Calculated properties

| crystal | space group | case | theory | remark | result |
|---|---|---|---|---|---|
| gas-phase protolysis WH2Cp2 + CH3OH → WH2(CH3O)Cp + CpH | - | - | ωB97X-D3(BJ) | - | 298 K reaction entropy at 1 bar 39.6 J/(mol K); zero-point energy correction to the reaction enthalpy -7.1 kJ/mol |
| clean tungsten (110) surface | - | reaction Hf(OiPr)4 → Hf(OiPr)3* + OiPr* (Hf(OiPr)4 = tetraisopropoxohafnium), 1.48 nm² cell, gas at 10 Pa | transition-state theory on rev-vdW-DF2//r2SCAN+rVV10 | this method missed its lab check on sticking probabilities; a lower path may exist; the product can fall back, so it assumes a further step that takes 1 s | base-10 logarithm of the per-site net rate in s⁻¹ at 150 °C, assuming no competing reactions -2.0; base-10 logarithm of the per-site net rate in s⁻¹ at 250 °C, assuming no competing reactions -1.6; base-10 logarithm of the per-site net rate in s⁻¹ at 350 °C, assuming no competing reactions -1.3; base-10 logarithm of the per-site net rate in s⁻¹ at 450 °C, assuming no competing reactions -1.0 |
| vacancy-compensated Ba-doped Pca2₁ HfO2, Ba on 3.12% of cation sites and vacancies on 1.56% of O sites | - | (001) film at +3% biaxial strain, one quasi-random Hf31BaO63 cell | r2SCAN+rVV10 | - | mean atomic charge of Ba from Bader analysis 1.54 e; mean atomic charge of Hf from Bader analysis 2.73 e; mean atomic charge of O from Bader analysis -1.37 e |
| polar dissociation of an isolated AlCl3(CO) molecule to AlCl3⁻ and CO⁺ by electron impact | - | - | ωB97M-V//ωB97X-D3(BJ) | not checked against measurements | thermochemical threshold E_th(0 K) 13.43 eV |
| interstitial F at the Σ5(310)[001] STGB in CsCl-type RuAl | - | 1.18 solute atoms per nm² | DFT (r2SCAN) | - | shortest F–Al interatomic distance 1.73 Å; net atomic charge of the F solute from Bader analysis -1.02 e; extra boundary-normal displacement of the grains compared with the clean boundary (positive = expansion) 0.16 Å |
| gaseous HfH(NMe2)3 | - | name: tris(dimethylamido)hydridohafnium | PBE0-D3(BJ)//ωB97X-D3(BJ) | not checked against measurements; more diffuse functions might bind the anion more; the ion is at best metastable | EA_ad -0.59 eV; vertical electron detachment energy of the anion 0.22 eV |
| a regular Si-Si bond with added H near the interface of Si4O5N2 on Si(001) | - | 1.0 Å into the Si from interface 1 | DFT (r2SCAN) | one site in one model; the defect moves or rebonds away from this site; not checked against measurements | E_bind of H (isolated-atom reference, positive = stable against loss of the atom), same charge 0 with and without the atom 1.61 eV; binding energy referenced to a single H atom in vacuum (n-type limit with E_F at the Si CBM, positive for exothermic binding) 1.61 eV |
| wurtzite AlN with Sc on 25% of the cation sites, with the dopants filling adjacent basal planes in turn | - | stress-free, Al36Sc12N48 cell | r2SCAN+rVV10 | - | average volume per cation 22.63 Å^3; ratio of the c to the a lattice parameter 1.606; mean u parameter 0.3819 |
| gas-phase dissociative electron attachment e⁻ + Mo(allyl)(CO) → Mo(CO) + allyl⁻ | - | - | B2GP-PLYP-D3(BJ)//ωB97X-D3(BJ) | not checked against measurements; a ground state's spin is unsure; spin-contaminated | thermochemical threshold E_th(0 K) 2.89 eV |
| gas-phase dissociative ionization e⁻ + Sn(acac) → Sn + acac⁺ (rearranged) + 2 e⁻ | - | acac: acetylacetonato | B2GP-PLYP-D3(BJ)//ωB97X-D3(BJ) | not checked against measurements; an atom's spin-orbit lowering may be too small | thermochemical threshold E_th(0 K) 12.04 eV |
| lone Ru adatom on the Zn-alloyed Ta(110) surface, with Zn in 25% of top-layer sites | - | - | transition-state theory on RPBE with r2SCAN+rVV10's prefactor | not checked against measurements; the added element's arrangement is assumed | single-path hopping rate in the most favorable direction at 25 °C 7.4e-07 s⁻¹; single-path hopping rate in the most favorable direction at 100 °C 0.0042 s⁻¹; single-path hopping rate in the most favorable direction at 250 °C 78 s⁻¹; single-path hopping rate in the most favorable direction at 400 °C 18000 s⁻¹ |
| ScI3 + AlI2 → AlI3 + ScI2 reaction with all species adsorbed on Al/Sc-terminated Al3Sc(111) | - | - | harmonic transition-state theory on optB88-vdW//rev-vdW-DF2 | the same calculation in rev-vdW-DF2 missed its lab check on barriers; the barrier may be too low, as DFT didn't follow the whole path; a lower minimum lies just before the saddle | log10 of the forward rate constant in s⁻¹ at 200 °C, per site at unit coverages 5.4; log10 of the forward rate constant in s⁻¹ at 300 °C, per site at unit coverages 6.8; log10 of the forward rate constant in s⁻¹ at 400 °C, per site at unit coverages 7.8 |
| AlF2I on the Al/Ni-terminated (110) surface of NiAl | - | - | optB88-vdW//rev-vdW-DF2 | the same calculation in rev-vdW-DF2 missed its lab check on binding energies; a bond is so stretched that an adsorbate may be little more than its pieces | ΔG_ads (harmonic approximation, 200 °C, 10 Pa) -0.71 eV; ΔG_ads (harmonic approximation, 300 °C, 10 Pa) -0.45 eV; ΔG_ads (harmonic approximation, 400 °C, 10 Pa) -0.19 eV |
| the reaction N2H4* → 2 NH2* on Mo(110) precovered with 2.7 CH2CHCH2 per nm² | - | 1.12 nm² cell | rev-vdW-DF2 | - | d(N–N) at the saddle point for the bond being cleaved 1.73 Å; rigid-slab imaginary frequency at the first-order saddle point, given as a positive number 579 1/cm; net QTAIM charge on the adsorbate in the transition state -0.21 e; ZPVE correction to the forward barrier height -0.09 eV |
| monoclinic HfO2 | P21/c | Ru on Hf's site, charge +1, spin 3/2, about C1 symmetry, nucleus: Ru with 6 O at 1.87 to 2.06 Å, part of the defect and with the most spin | r2SCAN on HSE06 geometries | transition-metal guests' couplings missed their lab check; the orbital term is left out, and may be large | one third of the trace of the ¹⁰¹Ru hyperfine tensor 64.4 MHz; ¹⁰¹Ru anisotropic hyperfine constant b (A∥ = a + 2b) -1.98 MHz |
| near-interface N dangling bond back-bonded to three Al atoms in Al2O3/Al0.25Ga0.75N(0001) | - | 1.1 Å into the Al0.25Ga0.75N from interface 2, the N face, (000-1), of Al0.25Ga0.75N against Al2O3, total charge +1, reaction: among the atoms of N-H + H on an anion, a step that breaks N-H, Al-O and O-H and forms N-H and O-H | hybrid DFT (HSE06) | one path at one site in one model; not checked against measurements | initial state (IS) energy with the zero set at the noninteracting neutral dangling bond, gas-phase H2 and Al0.25Ga0.75N valence-band-edge hole -5.16 eV; FS energy vs. bare neutral DB, H2(g) and a hole at the Al0.25Ga0.75N VB edge -4.22 eV |
| Ge(111), with one H on each top Ge atom | - | etch step (*Ge)GeHCl2 + HF(g) → *GeH + GeHCl2F(g) (HF breaking the last Ge-Ge back bond), 1.25 nm² cell | r2SCAN+rVV10 | - | difference in outward supercell dipole between the transition state and the starting surface (TS minus surface) -0.11 e Å; transition-state Hirshfeld charge of the reacting fluorine atom -0.19 e; transition-state Hirshfeld charge of the reacting hydrogen atom 0.02 e; change in outward dipole moment per cell after the reaction step and removal of any gaseous product, relative to the surface before the step 0.30 e Å |
| bare Cu(111) substrate | - | ordered monolayer of the thiol C11H22S (R-SH → RS* + ½ H2, R = undec-10-enyl), 4.55 molecules per nm², 1 per cell | optB88-vdW on rev-vdW-DF2 geometries | not checked against measurements; noisy by about 0.05 eV | work function of the bare surface 5.06 eV |
| wurtzite ZnO | - | point defect V_{Zn}, charge -1, spin 1/2, about Cs symmetry, nucleus: Zn with 4 O at 1.96 to 1.98 Å, 4.82 Å from the atom with the most spin, mean of 2 alike | r2SCAN on HSE06 geometries | the isotropic part lacks core polarization | isotropic hyperfine coupling constant of ⁶⁷Zn -3.45 MHz; ⁶⁷Zn anisotropic hyperfine constant b (A∥ = a + 2b) 0.41 MHz |
| the gas-phase dissociation MoCpMe(CO)3⁺ → MoCp(CO)3 + CH3⁺ | - | - | ωB97M-V//ωB97X-D3(BJ) | not checked against measurements | ΔE_diss(0 K) 4.46 eV |
| perovskite-structured PbTiO3 | - | (001) film at +2% biaxial strain, space group Amm2, pseudocubic axes a ≤ b, single domain at 0 K and fixed strain | r2SCAN+rVV10 with PBEsol's Born charges and ε∞ | this method missed its lab check; the cell is polar, so this may be a frozen ferroelectric's response | large-signal ε_r (E ⊥ film plane, ±1 MV/cm) 121; change in out-of-plane polarization from 0 to 1 MV/cm 10.65 μC/cm²; capacitive energy density at 1 MV/cm (E ⊥ film plane) 5.26 J/cm³ |
| amorphous In-Ga-Zn-O (In:Ga:Zn = 3:1:2) | - | O atom (bonded to 1 In, 1 Ga and 2 Zn; 3.65 Å from the defect) at interstitial H (charge -1; as a hydroxyl; nearest metals Ga at 2.3 Å, In at 2.7 Å, In at 2.7 Å, Zn at 3.1 Å and In at 3.2 Å) | HSE06 on r2SCAN geometries | such values missed their lab check; a learned potential made the glass; metals trap two of the electrons, and in HSE06 such forms are almost never as stable as charge +1; includes a lasting rearrangement of the glass | electric quadrupole coupling constant C_Q of the O-17 nucleus 2.35 MHz |
| H/Ru(0001) (1 ML, fcc hollow) | - | N atom (in C10H31N5Ta, which has no bond to the surface; bonded to 2 C and Ta; N-C 1.45 Å, N-Ta 1.99 Å; one of 3 alike) of reacted Ta(NMe2)5 (turned into C10H31N5Ta (with H from the slab, with no bond to the surface)), coverage 0.99 per nm² | r2SCAN on r2SCAN+rVV10 geometries | other products may be lower; the hole is probably overscreened in this small cell; a charge-transfer final state, so the main line may lie higher | atoms-in-molecules (AIM) charge on N with the core vacancy present and its charge counted -1.19 e; Bader electrons gained by the adsorbate upon core-hole creation (overestimates the charge transfer) 0.84 |
| S on the Co site at the coincidence interface between B20 CoSi(001) and O-terminated α-quartz SiO2(0001) | - | one solute atom per 1.54 nm², matched at 8:7 surface cells, rotated by 0°, SiO2 strained by 2.9% and 1.8% | DFT (r2SCAN) | not checked against measurements; an idealized interface, with no sites tried inside the SiO2; the partner has distorted; the host has moments that may be an artifact; the interface was relaxed in a higher electronic state; the solute relaxes over 1 Å off that site | energy change on moving the solute from a substitutional site in bulk CoSi to the most stable segregation site -5.99 eV |
| BeSe | F-43m, cubic | slip by 1/2[1-10] on (110) | HSE06 on r2SCAN geometries | not checked against measurements; the true top may lie between two points | unstable stacking fault energy γ_usf with in-plane relaxation also allowed 1078 mJ/m² |
| the gas-phase dissociative electron attachment e⁻ + SiCl3(OMe) → SiCl2(OMe)⁻ + Cl | - | - | r2SCAN-D4//ωB97X-D3(BJ) | not checked against measurements | thermochemical threshold E_th(0 K) 2.35 eV |
| gas-phase reaction Mo(NH2)5 → Mo(NH2)4 + NH2 | - | - | a collision-limit estimate on ωB97M(2)//PBE0-D3(BJ) | not checked against measurements | log₁₀ of the upper-bound high-pressure-limit rate coefficient in s⁻¹ at 200 °C -11.3; log₁₀ of the upper-bound high-pressure-limit rate coefficient in s⁻¹ at 300 °C -6.4; log₁₀ of the upper-bound high-pressure-limit rate coefficient in s⁻¹ at 400 °C -3.1 |
| amorphous ternary oxide containing gallium and zinc in a mole ratio of 2 to 1 | - | Ga atom (bonded to 4 O; 3.69 Å from the defect) at an O vacancy holding one H (charge +1; as H on metal; the missing O was bonded to 3 Ga; nearest metals Ga at 1.8 Å, Ga at 2.0 Å, Ga at 2.3 Å, Zn at 3.2 Å and Ga at 3.3 Å) | DFT (r2SCAN) | not checked against measurements; a learned potential made the glass; without the cell's charged background, about 0.2 eV higher per unit of positive charge; with the core hole its sign may differ | ΔE_B(Ga 1s, initial state) with respect to the pristine-film Ga average -0.15 eV; Ga 1s binding energy shift without final-state effects, relative to the same atom in the absence of the defect 0.04 eV |
| adsorbate-free Ir(111) | - | surface Ir atom (bonded to H and 9 Ir; level with the adsorbate-free surface's top heavy atom; one of 3 alike) beside the adsorbed product of the step Ru(EtCp)2 → C14H17Ru* + H* (Ru(EtCp)2 dissociates at a C-H bond of an ethyl's CH3), coverage 0.98 per nm² | PBEsol ΔSCF on r2SCAN+rVV10 geometries | its lab check passed, but had no case like this; the product may have lower forms | Fermi-referenced Ir 4f7/2 XPS binding energy calibrated to a single measured peak 60.33 eV; binding energy offset of the iridium 4f7/2 photoemission peak from the substrate's own peak -0.48 eV |
| an O vacancy near the interface of HfO2/SiO2 on Si(001) | - | 0.1 Å into the amorphous HfO2 from interface 2, the first interface of SiO2 with HfO2, at a site bonded to 2 Hf + 1 Si | DFT (r2SCAN) | one site in one model; the glass itself may hold the carrier; a nearby site is lower; a lower state of another sort isn't counted; the defect moves or rebonds away from this site; includes a wider rearrangement of the stack; not converged with the cell's size; a lower structure may be missing; the same calculation in HSE06 missed its lab check | +2/0 trap level above the silicon valence band edge 0.62 eV |
| otherwise Cl-covered Si(001)-2×1 with rebonded SB steps | - | reaction Cl* + H* → HCl(g) (recombinative desorption) at two neighbouring rebonded atoms at a step's foot (Si-Cl and Si-H), 4.73 nm² cell | r2SCAN+rVV10 | this method missed its lab check on barriers; the saddle may be that of another motion | activation barrier 2.97 eV; E_b,rev referenced to the adsorbed products 0.05 eV; energetic span of the reaction path, desorption included (largest rise from any state to a later one) 3.15 eV |
| one additional C atom incorporated in an amorphous Ru50Ta50 matrix | - | in one cell, at the most stable site, with nearby atoms Ru 2.17, Ta 2.17, Ru 2.18, Ta 2.20, Ta 2.28, Ta 2.31, Ta 2.37 Å away, without zero-point energy | RPBE on rescaled r2SCAN geometries | not checked against measurements; a learned potential made the glass | solution energy at the most stable site (per atom, from diamond) -0.94 eV |